Simulation summary

When cubic In₂Ti₂O₇ (space group Fd3̄m) is calculated with r2SCAN, the crystallographic density Dx is 5.91 g/cm³, the decomposition energy ΔEd (compound minus competing phases) is 111 meV per atom and the cohesive energy Ec is 5.64 eV atom⁻¹.